DFT results

Crystal, Symmetry, System, Theory, Remark, Result, expt.
In2PAs, #26, "(0 1 0) surface, 21.9-Å-thick slab", LAK, -, electron affinity 4.0 eV, -
MoCr3Rh4, #139, "(1 0 0) surface, 3.7-Å-thick slab", PBEsol+DMFT, not the ground state, theoretical band gap 0.0 eV, -
LaNb2O6, #12, "(1 1 0) surface, 11.0-Å-thick slab", r2SCAN meta-GGA, doubtful: the reference from which the result counts may be unsound, surface energy 0.8 J/m², -
Cs2PoI6, #225, "(1 1 1) surface, 20.3-Å-thick slab", DFT-LDA, -, ionization potential 6.1 eV, -
Y3ZnGa2, #164, "Vac(Y)^{0} (next to 5 Ga and 3 Zn), 36-atom supercell", HSE12s, -, density of states within about 0.4 eV of the Fermi level 0.509 states/eV per atom, -
SrLaAgSe3, #11, "(1 0 0) surface, 22.9-Å-thick slab", HISS+SOC, -, theoretical band gap 2.2 eV, -
Sr2Pt3PdAl4, P-4m2, "neutral Sr vacancy, 30-atom cell, from the pure elements", MACE-MPA-0 (machine-learned potential), -, formation energy 2.9 eV, -
Ti2PtNi2, P4/mbm, -, r2SCAN meta-GGA, -, formation energy -0.7 eV per atom, -
Pt3Sn4, C2/m, "(001) surface, 10.8 Å film", r2SCAN meta-GGA, -, theoretical band gap 0.0 eV, -
NaCrF6, #225, "Ca(Na), 1 of 4 replaced", r2SCAN+rVV10, -, spin polarisation near the Fermi level 100 %; net spin moment of the cell 5 μB; largest spin moment on one atom 1.229 μB, -
HfSn2SiO8, #71, "(0 1 0) surface, 9.8-Å-thick slab", HSE06 hybrid DFT, -, mean distance to the nearest neighbour 1.901 Å; distance between the film's outermost nuclei 8.824 Å; shortest distance between two atoms 1.689 Å, -
V2TaNbO8, #71, -, r2SCAN+D3(BJ), -, largest spin moment on one atom 1.596 μB, -
ZrNbTe4, #12, "Vac(Nb)^{0}, 36 atoms per supercell, pure elements as reference", PET-OMAD-S (machine-learned potential), doubtful: it includes the strain energy of another functional's geometry, formation energy 2.8 eV, -
Ti7WC6N2, #6, "Pb(Ti) (site 1 of 7), 1 of 14 replaced", MS0, doubtful: it includes the strain energy of another functional's geometry, substitution energy 9.5 eV, -
ScIBr, #11, "S(Br), 1 of 8 replaced", HSE06+D3(BJ), "doubtful: the cells may differ in a second way, such as a distortion that only some of them made, so their differences needn't come from the stated change", substitution energy -1.3 eV, -
MgTiCu4, #216, "Vac(Cu)^{0}, 24 atoms per supercell, pure elements as reference", r2SCAN meta-GGA, -, formation energy 1.4 eV, -
CrMnPd6, P4/mmm, "Sb substituting for Cr, 1 in 4", N12, -, density of states within about 0.4 eV of the Fermi level 1.091 states/eV per atom; spin polarisation near the Fermi level 27.78 %; net spin moment of the cell 26.37 μB; largest spin moment on one atom 3.818 μB, -
IrRh3, #139, "(1 0 0) surface, 9.5-Å-thick slab", DFT-LDA, -, work function 5.6 eV, -
MnGeSe4, #10, "atomically thin sheet, thickness 1 layer", rVV10, -, work function 5.6 eV, -
HfSiO4, #141, "Re(Si), 25% Re doping", r2SCANh, doubtful, theoretical widest gap near the Fermi level 2.048 eV, undoped HfSiO4 (amorphous): band gap = 6.0 eV
CoTeI, Pmmn, "sheet, 2 layers", HSE06 hybrid DFT, -, work function 5.1 eV, -
GaS, R-3m, "Rh substituting for Ga, 1 in 14", DFT-LDA, -, net spin moment of the cell 2 μB; largest spin moment on one atom 0.998 μB, -
Sr2AgGa, #38, "(0 1 0) surface, 4.5-Å-thick slab", BLYP, doubtful: it includes the strain energy of another functional's geometry, surface energy 0.6 J/m², -
RaAl2Te4, I422, "Cs substituting for Ra, 1 in 4", r2SCAN meta-GGA, -, substitution energy 2.7 eV, -